Simulation summary

GFN1-xTB (tight binding) predicts that W3NbS8 (space group P-6m2) has a D(E) averaged from about 0.4 eV below to about 0.4 eV above EF of 0.257 states/eV per atom, a Hill-averaged shear modulus GH of 27.77 GPa, a Young's modulus (Voigt–Reuss–Hill average) of 72.23 GPa, an elastic stiffness c11 of 179.9 GPa, an elastic stiffness c12 of 40.67 GPa and an elastic stiffness c13 of 14.77 GPa.